Within r2SCAN+rVV10, HgTe [F-43m] is found to have a formation energy from the elements of -0.16 eV per atom. Experiment gives it a formation enthalpy of -32.2 kJ/mol (cubic, 298 K).
Within r²SCAN, monoclinic Cs2PaF7 [C2/c] is found to have a formation energy from the elements of -3.77 eV per atom.
Within r²SCAN, monoclinic NaAu3Ga5 [C2] is found to have a volumetric mass density of 8.27 g/cm3, a cohesive energy of 3.01 eV per atom and a DOS at EF of 0.249 per eV per atom.
α-Fe2O3 [R-3c] was studied in r2SCAN+U, where its magnetic moment per atom equals 0.00 Bohr magnetons per atom. When Fe2O3 (R-3c) is measured, the saturation moment per atom is 0.002 μB (α (hematite), in a saturating field, along perpendicular to [111], weak ferromagnetic moment of canted antiferromagnet).
Within r2SCAN+rVV10, monoclinic BaCaF6 [P2/m] is found to have a formation energy from the elements of -3.11 eV per atom.
rhombohedral Cd3(BO3)As [R3c] was studied in HSE, where its theoretical minimum direct energy gap equals 1.69 eV.
rhombohedral Li3H2 [R-3m] was studied in vdW-DF3-opt2, where its volume equals 10.0 Å3/atom.
tetragonal Li2TiSiO5 [P4/nmm] was studied in r²SCAN, where its magnetic moment per atom equals 0.00 Bohr magnetons per atom.